| compound | space group | functional | result |
|---|---|---|---|
| Mo4O11Br2 | C2, No. 5 | r²SCAN+rVV10 | wavenumber of the softest optical phonon 39 cm-1; max. Gamma-point phonon frequency (incl. LO/TO splitting) 957 cm-1 |
| Ti2O3(CNO)2 | P-1 | r²SCAN+rVV10 | wavenumber of the softest optical phonon 84 cm-1; max. Gamma-point phonon frequency (incl. LO/TO splitting) 2275 cm-1; combined spectral width of the hyperbolic regions 715 cm-1; lowest polar transverse optical phonon frequency ω_TO 84 cm-1 |
| KAsF6 | R-3, No. 148 | r²SCAN+rVV10 | wavenumber of the softest optical phonon 82 cm-1; max. Gamma-point phonon frequency (incl. LO/TO splitting) 738 cm-1; vibrational frequency of potassium moving in phase with its own copies 125 cm-1 |
| ZrTaO3(BO3) | R3, No. 146 | r²SCAN+rVV10 | wavenumber of the softest optical phonon 131 cm-1; max. Gamma-point phonon frequency (incl. LO/TO splitting) 1280 cm-1; combined spectral width of the hyperbolic regions 389 cm-1; lowest polar transverse optical phonon frequency ω_TO 131 cm-1 |
| PbAl2I2Br6 | C2/m, No. 12 | r²SCAN+rVV10 | wavenumber of the softest optical phonon 15 cm-1; max. Gamma-point phonon frequency (incl. LO/TO splitting) 416 cm-1; combined spectral width of the hyperbolic regions 108 cm-1; lowest polar transverse optical phonon frequency ω_TO 15 cm-1 |
| InSiTe3 | R-3, No. 148 | r²SCAN+rVV10 | wavenumber of the softest optical phonon 41 cm-1; max. Gamma-point phonon frequency (incl. LO/TO splitting) 485 cm-1 |
| LiNiAs | Pnma, No. 62 | DFT-r2SCAN | wavenumber of the softest optical phonon 68 cm-1; maximum phonon frequency ω_max at the Gamma point (no NAC) 434 cm-1; root-mean-square vibrational frequency 258 cm-1 |
| Tl2InGaTe4 | I-42m, No. 121 | r²SCAN+rVV10 | wavenumber of the softest optical phonon 23 cm-1; max. Gamma-point phonon frequency (incl. LO/TO splitting) 211 cm-1 |
| SrPd9As2P3 | P63/mmc | DFT-r2SCAN | wavenumber of the softest optical phonon 33 cm-1; maximum phonon frequency ω_max at the Gamma point (no NAC) 423 cm-1; vibrational frequency of strontium moving in phase with its own copies 39 cm-1 |
| Be(N3)Cl | P2/c | r²SCAN+rVV10 | wavenumber of the softest optical phonon 53 cm-1; max. Gamma-point phonon frequency (incl. LO/TO splitting) 2447 cm-1; combined spectral width of the hyperbolic regions 422 cm-1; lowest polar transverse optical phonon frequency ω_TO 228 cm-1 |
| CaV2O6 | C2/m | r²SCAN+rVV10 | wavenumber of the softest optical phonon 101 cm-1; max. Gamma-point phonon frequency (incl. LO/TO splitting) 1044 cm-1; combined spectral width of the hyperbolic regions 677 cm-1 |
| AgC2N3 | Cmcm | r²SCAN+rVV10 | wavenumber of the softest optical phonon 13 cm-1; max. Gamma-point phonon frequency (incl. LO/TO splitting) 2389 cm-1; combined spectral width of the hyperbolic regions 202 cm-1 |
| monoclinic InGaO3 | C2/m | r²SCAN+rVV10 | wavenumber of the softest optical phonon 70 cm-1; max. Gamma-point phonon frequency (incl. LO/TO splitting) 782 cm-1; combined spectral width of the hyperbolic regions 427 cm-1 |
| BiSeI | Pnma, No. 62 | r²SCAN+rVV10 | wavenumber of the softest optical phonon 23 cm-1; max. Gamma-point phonon frequency (incl. LO/TO splitting) 194 cm-1 |
| Ac2AsO4(N3) | P-1, No. 2 | r²SCAN+rVV10 | wavenumber of the softest optical phonon 44 cm-1; max. Gamma-point phonon frequency (incl. LO/TO splitting) 2229 cm-1; combined spectral width of the hyperbolic regions 504 cm-1; lowest polar transverse optical phonon frequency ω_TO 59 cm-1 |
| PbClF | P-62m, No. 189 | r²SCAN+rVV10 | wavenumber of the softest optical phonon -73 cm-1; highest vibrational frequency 271 cm-1 |
| TaWO5(ClO2) | P-1 | r²SCAN+rVV10 | wavenumber of the softest optical phonon 47 cm-1; max. Gamma-point phonon frequency (incl. LO/TO splitting) 1035 cm-1; combined spectral width of the hyperbolic regions 677 cm-1; lowest polar transverse optical phonon frequency ω_TO 97 cm-1 |
| Cs4BaI6 | P4/mmm, No. 123 | r²SCAN+rVV10 | wavenumber of the softest optical phonon 27 cm-1; highest vibrational frequency 103 cm-1 |
| RhTaO4 | P-421m, No. 113 | r²SCAN+rVV10 | wavenumber of the softest optical phonon 120 cm-1; max. Gamma-point phonon frequency (incl. LO/TO splitting) 852 cm-1 |
| BaHgO2 | Pnnm | r²SCAN+rVV10 | wavenumber of the softest optical phonon -21 cm-1; max. Gamma-point phonon frequency (incl. LO/TO splitting) 648 cm-1 |
| TlGa2AsSe6 | P1 | r²SCAN+rVV10 | wavenumber of the softest optical phonon 24 cm-1; max. Gamma-point phonon frequency (incl. LO/TO splitting) 299 cm-1; vibrational frequency of thallium moving in phase with its own copies 31 cm-1 |
| Sr3Ru(CN)4 | P-1, No. 2 | r²SCAN+rVV10 | wavenumber of the softest optical phonon 43 cm-1; max. Gamma-point phonon frequency (incl. LO/TO splitting) 1909 cm-1; combined spectral width of the hyperbolic regions 308 cm-1; lowest polar transverse optical phonon frequency ω_TO 43 cm-1 |
| LiSrLaSe3 | Imm2 | r²SCAN+rVV10 | wavenumber of the softest optical phonon -32 cm-1; max. Gamma-point phonon frequency (incl. LO/TO splitting) 240 cm-1 |
| LaBO3 | Pnma | r²SCAN+rVV10 | wavenumber of the softest optical phonon 105 cm-1; max. Gamma-point phonon frequency (incl. LO/TO splitting) 1392 cm-1; combined spectral width of the hyperbolic regions 318 cm-1; lowest polar transverse optical phonon frequency ω_TO 138 cm-1 |
| CaPtSi3 | I4mm, No. 107 | DFT-r2SCAN | wavenumber of the softest optical phonon 127 cm-1; maximum phonon frequency ω_max at the Gamma point (no NAC) 396 cm-1; vibrational frequency of Ca with all other atoms fixed 163 cm-1 |
| SrTlAs | Pnma, No. 62 | r²SCAN+rVV10 | wavenumber of the softest optical phonon 32 cm-1; max. Gamma-point phonon frequency (incl. LO/TO splitting) 178 cm-1 |
| AgScSe2 | P-3m1, No. 164 | r²SCAN+rVV10 | wavenumber of the softest optical phonon 57 cm-1; max. Gamma-point phonon frequency (incl. LO/TO splitting) 301 cm-1; vibrational frequency of silver moving in phase with its own copies 67 cm-1 |
| Ba4Si23 | Pm-3n | DFT-r2SCAN | wavenumber of the softest optical phonon 59 cm-1; maximum phonon frequency ω_max at the Gamma point (no NAC) 450 cm-1; vibrational frequency of barium moving in phase with its own copies 81 cm-1 |
| HgC2N3 | P-1, No. 2 | r²SCAN+rVV10 | wavenumber of the softest optical phonon 39 cm-1; max. Gamma-point phonon frequency (incl. LO/TO splitting) 2332 cm-1; combined spectral width of the hyperbolic regions 255 cm-1 |
| beta-CuSCN | P63mc, No. 186 | r²SCAN+rVV10 | wavenumber of the softest optical phonon 23 cm-1; max. Gamma-point phonon frequency (incl. LO/TO splitting) 2206 cm-1; combined spectral width of the hyperbolic regions 27 cm-1; lowest polar transverse optical phonon frequency ω_TO 121 cm-1 |
| AcGaO3 | Cm | r²SCAN+rVV10 | wavenumber of the softest optical phonon 113 cm-1; max. Gamma-point phonon frequency (incl. LO/TO splitting) 739 cm-1; combined spectral width of the hyperbolic regions 421 cm-1; lowest polar transverse optical phonon frequency ω_TO 121 cm-1 |
| Mo2O6·H2O | P21, No. 4 | r²SCAN+rVV10 | wavenumber of the softest optical phonon 72 cm-1; max. Gamma-point phonon frequency (incl. LO/TO splitting) 3648 cm-1 |